First-principles data

At the HSE06 hybrid DFT level, a cobalt dopant on a lanthanum site (CoLa) in hexagonal lanthanum sesquioxide (P3̄m1) (charge -2, spin 1, about C1 symmetry, nucleus: La with 7 O at 2.36 to 2.80 Å, 4.02 Å from the atom with the most spin, mean of 2 alike) (remark: hardly checked against measurements for such a metal; the isotropic part lacks core polarization) shows an isotropic HFCC for lanthanum-139 of 3.39 MHz and a b(¹³⁹La) (A∥ = a_iso + 2b) of 0.42 MHz.